## VS3 in P2_1/m, #11
HSE06 results
electronic permittivity: 9.45
refractive index: 3.07
birefringence: 0.872
reflectance below the gap: 0.259
electronic polarisability: 12.5 Å³ per formula unit

## Al4GeO8 in C2/m, #12
HSE06 results
electronic permittivity: 2.98
refractive index: 1.73
birefringence: 0.061
reflectance below the gap: 0.071
electronic polarisability: 12.2 Å³ per formula unit

## Ba4Ti3O10 in I4/mmm, #139
HSE06 results
electronic permittivity: 4.91
refractive index: 2.21
birefringence: 0.033
reflectance below the gap: 0.143
electronic polarisability: 31.7 Å³ per formula unit

## Mg4VO5 in I4/m, #87
r2SCAN+U and HSE06 results
electronic permittivity: 3.34
ionic permittivity: 6.17
refractive index: 1.83
birefringence: 0.031
reflectance below the gap: 0.086
electronic polarisability: 9.94 Å³ per formula unit

## CuAlP2S6 in R3, #146
r2SCAN and r2SCAN+rVV10 results
electronic permittivity: 6.26
ionic permittivity: 2.71
refractive index: 2.50
birefringence: 0.631
reflectance below the gap: 0.184
electronic polarisability: 30.1 Å³ per formula unit

## Ba2Ni(BO3)2 in C2/m, #12
r2SCAN+U and HSE06 results
electronic permittivity: 3.40
ionic permittivity: 7.56
refractive index: 1.84
birefringence: 0.126
reflectance below the gap: 0.088
electronic polarisability: 14.4 Å³ per formula unit

## ν-EuBO3
PBEsol+U results
electronic permittivity: 3.79
ionic permittivity: 8.95
refractive index: 1.95
birefringence: 0.144
reflectance below the gap: 0.103
electronic polarisability: 6.65 Å³ per formula unit

## Ag3PSe4 in P-43n
r²SCAN results
remark: has imaginary modes
electronic permittivity: 8.31
ionic permittivity: 4.90
refractive index: 2.88
birefringence: 0.000
reflectance below the gap: 0.235
electronic polarisability: 32.4 Å³ per formula unit

## La2Si2O7 in P21/c
HSE06 results
electronic permittivity: 3.07
refractive index: 1.75
birefringence: 0.068
reflectance below the gap: 0.075
electronic polarisability: 15.6 Å³ per formula unit
experiment: La2Si2O7 (phase not stated): refractive index = 1.762 (at 589 nm, greatest principal value)

## MgBeTe2 in Pmn21
r2SCAN and r2SCAN+rVV10 results
electronic permittivity: 5.95
ionic permittivity: 2.09
refractive index: 2.44
birefringence: 0.017
reflectance below the gap: 0.175
electronic polarisability: 16.3 Å³ per formula unit

## Al2CO in I-42d, #122
HSE06 results
electronic permittivity: 4.94
refractive index: 2.22
birefringence: 0.039
reflectance below the gap: 0.144
electronic polarisability: 6.06 Å³ per formula unit
experiment: Al2CO (hexagonal, P63mc): refractive index = 2.16 (at 589 nm, along c)

## CaZnOS in P6_3mc, #186
r²SCAN results
electronic permittivity: 4.44
ionic permittivity: 5.85
refractive index: 2.11
birefringence: 0.146
reflectance below the gap: 0.127
electronic polarisability: 8.80 Å³ per formula unit

## AgAlSnTe4 in I-4, #82
HSE06 results
electronic permittivity: 8.75
refractive index: 2.96
birefringence: 0.046
reflectance below the gap: 0.245
electronic polarisability: 39.7 Å³ per formula unit

## Mg2(SeO3)F2 in Pnma, #62
HSE06 results
electronic permittivity: 2.62
refractive index: 1.62
birefringence: 0.085
reflectance below the gap: 0.056
electronic polarisability: 7.86 Å³ per formula unit

## Mg4P6N12Te in I-43m, #217
r²SCAN results
electronic permittivity: 3.88
ionic permittivity: 3.89
refractive index: 1.97
birefringence: 0.000
reflectance below the gap: 0.107
electronic polarisability: 34.8 Å³ per formula unit

## Tm2V2O7 in Fd-3m
HSE06 results
electronic permittivity: 5.49
refractive index: 2.34
birefringence: 0.000
reflectance below the gap: 0.161
electronic polarisability: 17.4 Å³ per formula unit

## RbFe(SeO4)2 in P321, #150
r2SCAN+U and HSE06 results
remark: has imaginary modes
electronic permittivity: 2.91
refractive index: 1.71
birefringence: 0.052
reflectance below the gap: 0.068
electronic polarisability: 17.9 Å³ per formula unit
highest polar longitudinal frequency: 971 cm-1

## NiScAlO4 in Imma, #74
r2SCAN+U and HSE06 results
electronic permittivity: 3.73
ionic permittivity: 6.96
refractive index: 1.93
birefringence: 0.032
reflectance below the gap: 0.101
electronic polarisability: 8.30 Å³ per formula unit

## Rb7GdFe6O2(PO4)8 in P-1
HSE06 results
electronic permittivity: 2.87
refractive index: 1.69
birefringence: 0.051
reflectance below the gap: 0.066
electronic polarisability: 75.8 Å³ per formula unit

## CrGeON in Pmc2_1, #26
r2SCAN and HSE06 results
electronic permittivity: 9.37
ionic permittivity: 3.66
refractive index: 3.06
birefringence: 1.533
reflectance below the gap: 0.258
electronic polarisability: 9.54 Å³ per formula unit

## La3MnInS7 in P6_3, #173
HSE06 results
electronic permittivity: 6.23
refractive index: 2.50
birefringence: 0.032
reflectance below the gap: 0.183
electronic polarisability: 43.6 Å³ per formula unit

## Al10Ge2O19 in Cmc2_1, #36
HSE06 results
electronic permittivity: 2.74
refractive index: 1.66
birefringence: 0.002
reflectance below the gap: 0.061
electronic polarisability: 30.4 Å³ per formula unit

## MgZn4Te5 in P3m1, #156
HSE06 results
electronic permittivity: 6.73
refractive index: 2.59
birefringence: 0.002
reflectance below the gap: 0.197
electronic polarisability: 45.6 Å³ per formula unit

## CsMnO4 in Pnma, #62
HSE06 results
electronic permittivity: 2.68
refractive index: 1.64
birefringence: 0.016
reflectance below the gap: 0.058
electronic polarisability: 9.85 Å³ per formula unit

## Sr2Ta2O7 in Cmcm, #63
HSE06 results
electronic permittivity: 3.90
refractive index: 1.97
birefringence: 0.071
reflectance below the gap: 0.107
electronic polarisability: 18.1 Å³ per formula unit

## Sr3BiRhO6 in R-3c, #167
r²SCAN results
electronic permittivity: 5.29
ionic permittivity: 14.8
refractive index: 2.30
birefringence: 0.427
reflectance below the gap: 0.155
electronic polarisability: 22.6 Å³ per formula unit

## KZn(BH4)Cl2 in P2_1/m, #11
HSE06 results
electronic permittivity: 2.43
refractive index: 1.56
birefringence: 0.034
reflectance below the gap: 0.048
electronic polarisability: 12.0 Å³ per formula unit

## MnTeO3 in Pnma, #62
HSE06 results
electronic permittivity: 4.48
refractive index: 2.12
birefringence: 0.137
reflectance below the gap: 0.128
electronic polarisability: 8.43 Å³ per formula unit

## SrZnOSe in Cmc21
HSE06 results
electronic permittivity: 4.41
refractive index: 2.10
birefringence: 0.175
reflectance below the gap: 0.126
electronic polarisability: 10.7 Å³ per formula unit

## RbYbBr3 in Pnma, #62
HSE06 results
electronic permittivity: 3.00
refractive index: 1.73
birefringence: 0.009
reflectance below the gap: 0.072
electronic polarisability: 16.2 Å³ per formula unit

## SnB4S7 in Pmn2_1, #31
r²SCAN results
electronic permittivity: 7.07
ionic permittivity: 5.66
refractive index: 2.66
birefringence: 0.177
reflectance below the gap: 0.206
electronic polarisability: 31.3 Å³ per formula unit

## CoC6O2N6H8 in C2/m, #12
HSE06 results
electronic permittivity: 2.63
refractive index: 1.62
birefringence: 0.331
reflectance below the gap: 0.056
electronic polarisability: 20.1 Å³ per formula unit